Within DFT-r2SCAN, an O atom (neighbours In at 2.17 Å (which has 5 O), In at 2.20 Å (5 O), In at 2.31 Å (7 O), In at 2.33 Å (6 O); 3.06 Å from the defect) at an O vacancy (charge +1; the missing O was bonded to 3 In and 1 Ga; nearest metals In at 2.1 Å, In at 2.2 Å, In at 2.5 Å, Ga at 3.2 Å and Ga at 3.2 Å) in amorphous InGaO_x (In/Ga = 1/1) (remark: a learned potential made the glass; this form is never the stable one in HSE06) is found to have a N$_{s}$↑ − N$_{s}$↓ in the atom's PAW sphere of 0.005 electrons and a p-electron spin moment of the atom within its PAW sphere of 0.033 electrons.
Within HSE06 on r2SCAN+rVV10 geometries, polar orthorhombic (Pca21) ZrO$_{2}$ with Al on 18.8% of the cation sites and compensating vacancies on 4.69% of the O sites (fully relaxed, single Zr$_{26}$Al$_{6}$O$_{61}$ SQS) (remark: not checked against measurements; the polar phase is strongly distorted) is found to have a calculated bandgap (counting any defect levels) of 5.15 eV.
$\mathrm{Mn_{i}}$ migration in anatase (TiO$_{2}$) (path: the lowest for long-range travel, charge +3) was studied in DFT-r2SCAN (remark: the supercell may bias an open shell's anisotropy; not checked against measurements), where its migration barrier at a hydrostatic volumetric strain of -1.5% equals 0.985 eV, its migration barrier at a hydrostatic volumetric strain of +1.5% equals 0.931 eV, its migration energy at -2% biaxial strain in the (001) plane equals 0.852 eV, its migration energy at +2% biaxial strain in the (001) plane equals 1.059 eV, its diffusion barrier for the most favourable orientation under uniaxial [100] loading, strain -1% equals 0.869 eV and its diffusion barrier for the most favourable orientation under uniaxial [100] loading, strain +1% equals 0.916 eV.
Within transition-state theory with Eckart tunneling on PBE0-D3(BJ)//ωB97X-D3(BJ), the ligand-exchange pathway from AlF$_{3}$ + Zn(C$_{2}$H$_{5}$)$_{2}$ to Al(C$_{2}$H$_{5}$)F$_{2}$ + Zn(C$_{2}$H$_{5}$)F in the gas phase (remark: not checked against measurements; in ωB97M-V at 300 °C it's limited by the products' separation, so only an upper bound; part of the path wasn't followed, so the barrier may be higher; overstated, as the saddle lies below the reactants; the pair may be trapped as a complex) is found to have a log10 k$_{HPL}$ at 100 °C (k in cm³/molecule/s) of -15.3, a log10 k$_{HPL}$ at 200 °C (k in cm³/molecule/s) of -13.9, a log10 k$_{HPL}$ at 300 °C (k in cm³/molecule/s) of -13.0 and a log10 k$_{HPL}$ at 400 °C (k in cm³/molecule/s) of -12.3.
An O atom (bonded to 2 Ga and 2 Zn at 1.89 to 2.24 Å) in amorphous In-Ga-Zn-O (In:Ga:Zn = 1:3:6) (pristine, quenched model 1) was studied in HSE06 on r2SCAN geometries (remark: such values missed their lab check; a learned potential made the glass), where its ¹⁷O quadrupolar coupling constant C_Q equals -2.20 MHz.
the reaction Ru(CH2CHCHCH2)(PhEt)* → Ru(CH2CHCHCH2)* + PhEt* on Ru(0001) precovered with 0.6 PhEt per nm² (1.59 nm² cell, PhEt: ethylbenzene) was studied in r2SCAN+rVV10//rev-vdW-DF2 (remark: the same calculation in rev-vdW-DF2 missed its lab check on clean surfaces' barriers), where its energy barrier for the surface reaction from the adsorbed initial state equals 0.23 eV and its apparent activation energy relative to the gas-phase reactant equals -3.04 eV.
Si(OH)$_{2}$F–F in an aqueous environment (prior to attack on the bond marked by the dash) was studied in B3LYP-D4/C-PCM, where its internuclear distance of the scissile Si–F bond to the leaving group equals 1.599 angstrom.
Within DFT-r2SCAN, W diffusion via vacancies in Zr (space group P6$_{3}$/mmc, No. 194) (substituting for Zr, as a complex with a vacant Zr site) (remark: not checked against measurements) is found to have a migration barrier within the (001) plane of 0.89 eV, an E$_{m}$ (3D), upper bound of 1.08 eV, an E$_{saddle}$,max (solute hops) − E$_{min}$ (solute–vacancy pair) of 0.89 eV and a solute–vacancy binding enthalpy at 0 K (positive when the pair is bound) of 0.20 eV.
Within LAK on r2SCAN geometries, a Ga atom (neighbours O at 1.82, 1.84 and 1.87 Å; H at 1.62 Å; nearest metal Ga at 3.06 Å; 1.62 Å from the defect) at an O vacancy holding two H (charge +2; as one H on metal and a hydroxyl; the missing O was bonded to 3 In and 1 Ga; nearest metals Ga at 1.9 Å, In at 2.3 Å, In at 2.4 Å, In at 2.6 Å and In at 3.5 Å) in low-density a-InGaZnO$_{4}$ (ρ = 5.53 g/cm³) (remark: such values missed their lab check; a learned potential made the glass; includes a lasting rearrangement of the glass) is found to have a ⁷¹Ga quadrupolar coupling constant C_Q of 7.5 MHz and an EFG asymmetry parameter η of 0.50.
The reaction [C2H6N]* + HfI4 → I* + [C2H6N]HfI3 at a full inhibitor layer of bis(dimethylamino)dimethylsilane (bound by SiMe2(NMe2)2 → SiC4H12N* + C2H6N*; 1.3 per nm²) on clean (110) facet of W (slab cell with a surface area of 1.48 nm²) was studied in r2SCAN+rVV10 (remark: not checked against measurements; an unconfirmed saddle), where its transition-state energy relative to the separated reactants equals 0.11 eV and its ΔE‡ (from the adsorbed state) equals 0.70 eV.
Within r2SCAN+rVV10 on r2SCAN geometries, an Zn atom dissolved interstitially in amorphous MgAl$_{2}$O$_{4}$ (mean over the most stable site of each cell) (remark: not checked against measurements; a learned potential made the glass) is found to have a charge-state transition level (+2/0) referenced to the VBM of 2.86 eV.
Within r2SCAN+rVV10, N$_{2}$H$_{4}$/MgO(100), clean surface (intact molecule, surface coverage 0.71 nm^-2) is found to have a Q$_{Bader}$(adsorbate), net of -0.04 e and a vacuum level shift upon adsorption of -0.69 eV.
a 2-atom Pt cluster on Ta(110) (lowest form found, unreacted with the surface) was studied in DFT-PBEsol (remark: the same calculation in r2SCAN+rVV10 missed its lab check), where its E$_{b}$/n relative to isolated adatoms (positive = attractive) equals -0.04 eV, its dissociation energy for loss of one atom as an isolated adatom equals -0.08 eV and its energy per atom relative to the bulk metal equals -1.21 eV.
Within r2SCAN + SOC + Boltzmann transport with a constant mean free path, LiZnGe (space group P$\bar{6}$m2, No. 187) (DFT-r2SCAN optimised crystal structure) (remark: the same calculation in r2SCAN missed its lab check; so anisotropic that a polycrystal's value can lie far from the mean) is found to have an initial slope dρ_H/dB of the ordinary Hall resistivity for B ∥ a at 295 K (negative if electron-like) of 10.7 ×10⁻¹⁰ m³/C, a low-field ordinary Hall coefficient R$_{H}$ at 295 K for B ∥ c of 4.98 ×10⁻¹⁰ m³/C and a 295 K ordinary Hall coeff. (low field, avg. over directions, − for electrons, + for holes) of 8.79 ×10⁻¹⁰ m³/C.
Within r2SCAN+rVV10, a free-standing (001) film of 6 cation layers cut from monoclinic (P21/c) ZrO2 (with 2 NH3 taken up on each face per 27 Å² cell) (remark: not checked against measurements) is found to have an interlayer spacing between cation layers 1 and 2 (numbered from the surface, averaged over both faces) of 2.629 angstrom, an interlayer spacing between cation layers 2 and 3 (numbered from the surface, averaged over both faces) of 2.612 angstrom and an interlayer spacing between cation layers 3 and 4 (numbered from the surface, averaged over both faces) of 2.615 angstrom.
The reaction Si-O + H2O → Si-OH + H-O of one molecule with one Si-O bond in amorphous Si2N2O (at one 1.64 Å bond picked as typical, with the attacked Si bonded to 1 O and 3 N, and the leaving O to 2 Si at an angle of 128° to the bond) was studied in r2SCAN on r2SCAN+rVV10 geometries (remark: the same calculation in r2SCAN+rVV10 missed its lab check on reaction energies; a learned potential made the glass; other bonds change too; the attacked bond doesn't fully break), where its ΔE$_{rxn}$ (vs. free molecule + empty glass, negative = favourable) equals 1.59 eV.
gaseous FeI(CO)4 (name: tetracarbonyliodoiron) was studied in ωB97X-D3(BJ), where its R_Fe–I equals 2.535 angstrom, its distance from the Fe centre to the nearest ligand C atom equals 1.833 angstrom, its maximum Fe–C distance (central atom to ligand) equals 1.865 angstrom, its minimum C-Fe-C angle equals 93 degrees, its largest C–Fe–C bond angle equals 169 degrees and its smallest angle subtended at iron by its carbon and iodine neighbours equals 85 degrees.
Within r2SCAN-D4//PBE0-D3(BJ), the gas-phase reaction PH3 + HF → PH2F + H2 (remark: not checked against measurements; the barrier from the reactants' complex may be much higher) is found to have a ΔH‡ (298 K), one step, relative to separated reactants of 240.3 kJ mol⁻¹.
Within DFT-r2SCAN, CaRh2Ge2 (space group I4/mmm) (remark: not checked against measurements) is found to have a squared Drude plasma frequency (ħω_p)² along a of 14.6 eV² and a square of the intraband plasma energy along the c axis of 27.6 eV².
Ge on the Si site in beta-Si$_{3}$N$_{4}$ (space group P6$_{3}$/m, No. 176) (relaxed off-site Ge, interstitial–vacancy-like configuration, defect charge -2) was studied in DFT-HSE06 (remark: its small supercell probably lowers the symmetry), where its shortest Ge–N distance among the neighbors of Ge and of its initial site equals 1.94 angstrom, its Ge–N stretching force constant for the nearest N among the neighbors of Ge and of its initial site equals 9.4 eV/Å², its Ge–N distance for the 2nd to 3rd nearest N atoms among the neighbors of Ge and of its initial site equals 2.01 angstrom, its Ge–N stretching force constant for the 2nd to 3rd nearest N atoms among the neighbors of Ge and of its initial site equals 6.8 eV/Å², its Ge–N distance (4th nearest N among the neighbors of Ge and of its original site) equals 3.46 angstrom and its radial force constant for the 4th shortest Ge–N contact (counting N atoms neighbouring Ge or its unrelaxed site) equals -0.6 eV/Å².
Within transition-state theory on ωB97M-V//r2SCAN+rVV10, the reaction NH2* + AcOH → OAc* + NH3 (AcOH = acetic acid) on AlN(0001), with NH2 on three in four of the top Al atoms and NH3 on the rest (1.00 nm² cell, gas at 10 Pa) (remark: r2SCAN+rVV10 missed its lab check on sticking probabilities; a lower path may exist; the polar slab has an unscreened field; with estimated vibrations) is found to have a log10 of the forward rate constant from the adsorbed state (s⁻¹) at 250 °C of -14.6.
Within transition-state theory on rev-vdW-DF2//r2SCAN+rVV10, the reaction Ru(dmbd)(CO)3 → Ru(dmbd)(CO)2* + CO* (Ru(dmbd)(CO)3 = tricarbonyl(2,3-dimethylbutadiene)ruthenium) at a full inhibitor layer of acetic acid (bound by AcOH → C2H3O2* + ½ H2; 6.7 per nm²), less one molecule per cell, on clean (111) facet of Cu (1.48 nm² periodic slab, gas held at 10 Pa) (remark: not checked against measurements; a higher saddle may lie on the way; a product has no bond to the surface, and might desorb; a surface atom is drawn up, over an unknown barrier; an unconfirmed saddle; the product can fall back, so it assumes a further step that takes 1 s; with estimated vibrations) is found to have a log₁₀ of the net reaction rate per surface site (s⁻¹) at 150 °C, side reactions ignored of -27.6, a log₁₀ of the net reaction rate per surface site (s⁻¹) at 250 °C, side reactions ignored of -25.0 and a log₁₀ of the net reaction rate per surface site (s⁻¹) at 350 °C, side reactions ignored of -23.6.
Within r2SCAN+rVV10, wurtzite AlN with Mg on 16.7% of the cation sites and Hf on 16.7% of the cation sites ((0001) film at -2% biaxial strain, one quasi-random Al32Mg8Hf8N48 cell, single domain) (remark: this method missed its lab check) is found to have a d33,f (clamped film, out-of-plane) of 6.22 pm/V.
Within rev-vdW-DF2, an antiparallel bilayer of CdI2-type PbCl2 on InSe sliding from AbbA BaC to AbbA CbA stacking (sites lettered from the bottom, anions in capitals, strained to a common lattice) (remark: not checked against measurements; sensitive to the choice of valence shells) is found to have an interlayer binding energy (in AbbA CbA stacking) of 12.49 meV/Å², a sliding barrier (out of AbbA CbA stacking) of 18.50 meV per unit cell, a sliding barrier per area (out of AbbA CbA stacking) of 1.270 meV/Å², a sliding barrier (out of AbbA BaC stacking) of 17.66 meV per unit cell and a peak interlayer shear stress (out of AbbA CbA stacking) of 278 MPa.